First-principles data

Crystal  Symmetry  System  Theory  Surface energy [J/m2]
Ca2Pd3Cu  R-3m  (12-32) surface plane  r²SCAN  1.2
Hf2O  Pnnm  (201) surface  r²SCAN  2.1
C15 ZrMo2  Fd-3m  (211) surface plane  r²SCAN  2.8
Sr2BeP2  Cmc21  (132) surface plane  r²SCAN  0.7
Na2Mg(CO3)2  R-3  (0001) surface  r²SCAN  0.3
BaHf(BO3)2  R-3  (0001) surface plane  r²SCAN  0.7
Ca4Zr3TiO12  I4mm  (100) surface  r2SCAN+rVV10  1.3
Heusler Cu2HfAl  -  (211) surface plane  r²SCAN  2.0
Y8MgSc18N27  P-3m1  (02-21) surface  r²SCAN  1.5
AgBi3  Imm2  (121) surface  r2SCAN+D4  0.4
ZnIn2SnP4  I-4  (121) surface plane  r2SCAN+rVV10  0.9
Na3Fe4CrO9  C2/c  (010) surface plane  r2SCAN+rVV10  1.0
TbFe2Al  P-3m1  (10-11) surface  r²SCAN  1.6
BaBiO(BO3)  Pnma  (201) surface plane  r²SCAN  0.4
Fe3Al2Ge  P63/mmc  (10-10) surface plane  r2SCAN+rVV10  1.9
InGeTe3  P-31m  (0001) surface plane  r2SCAN+rVV10  0.1
α-Bi2O3  P21/c  (11-1) surface plane  r2SCAN+rVV10  0.5
Ba5Rh14B10  Fmmm  (113) surface  r²SCAN  1.2
Cu4HfTe4  R3m  (10-11) surface plane  r2SCAN+rVV10  0.5
Sc20O19  I4/m  (120) surface plane  r²SCAN  1.1
La2Cu2Sn  P4/mbm  (301) surface plane  r²SCAN  0.9
layered perovskite Sr2MoO4  I4/mmm  (101) surface plane  GGA-PBEsol  1.2
ScNi4Sn  F-43m  (100) surface plane, non-spin-polarized  r²SCAN  1.8
Zr2Al  I4/mcm  (211) surface  r²SCAN  1.8
BaSn2O2(OH)2  P21/m  (101) surface  r2SCAN+rVV10  0.4
HoMgIn  P-62m  (11-21) surface plane  r²SCAN  1.1
LaPd2Ga3  P6/mmm  (10-10) surface plane  r²SCAN  1.1
Hf3Zr2N4  C2/m  (201) surface plane  r²SCAN  1.8
BaPbGeO4  P212121  (010) surface  r²SCAN  0.5
Ba2Mg7  R-3m  (01-12) surface plane  r2SCAN+rVV10  0.7
WMo  Cmmm  (130) surface  r²SCAN  3.6
FeNi4  I4/m  (231) surface plane  r²SCAN  2.4